Calculated properties

When La4PtNiPd2 (Pmm2) is calculated with PET-OMat-S (machine-learned potential), the S-wave velocity of the polycrystalline material is 1.287 km/s and the Debye temperature Θ<sub>D</sub> from the average sound velocity is 148.2 K.